| compound | space group | functional | bulk modulus [GPa] |
|---|---|---|---|
| GeSi$_{8}$C | R3m, #160 | PET-OMAD-S (machine-learned potential) | 95 |